B on Zr's site in amorphous Ru50Zr50, mean over sites by r2SCAN (remark: not checked against measurements; a learned potential made the glass; only 1 site gave a value) → energy of substitution with B and Zr chemical potentials taken from the bulk elements 1.85 eV
Ge in place of one Ti atom 4.6 Å below the Si/Ti-terminated C54-TiSi2(131) surface, axes a < b < c by BEEF-vdW on rescaled rev-vdW-DF2 geometries (remark: the same calculation in rev-vdW-DF2 missed its lab check on pure metals) → E_f(Ge_Ti) with respect to solid Ge and Ti 4.05 eV
tetragonal MoSi2(110) surface (Mo/Si-terminated) containing one Zr-on-Mo point defect 4.6 Å deep by RPBE on rescaled rev-vdW-DF2 geometries (remark: the same calculation in rev-vdW-DF2 missed its lab check on pure metals) → E_f(Zr_Mo) with respect to solid Zr and Mo 1.03 eV
Pd-doped stepped Rh(211) (one dopant atom on the Rh site 2.2 Å below the surface) by r2SCAN+rVV10 on rescaled rev-vdW-DF2 geometries (remark: the same calculation in rev-vdW-DF2 missed its lab check on pure metals; the slab may have a lower magnetic state) → E_f(Pd_Rh) with respect to solid Pd and Rh 0.28 eV, segregation energy E_seg with respect to the same type of site at a depth of 4.5 Å (negative if this site is favoured) -0.04 eV